Computed values

| formula | theory | shortest bond from adsorbate C to surface Mo [Å] | shortest bond from adsorbate O to surface Mo [Å] | longest C-H bond length within the adsorbate [Å] | C-C bond length within the adsorbate [Å] | C-O bond length within the adsorbate [Å] |
|---|---|---|---|---|---|---|
| CH$_{2}$CH(CH$_{2}$)O adsorbed on the Mo(111) surface | rev-vdW-DF2 | 2.17 | 1.90 | 1.12 | 1.53 | 1.43 |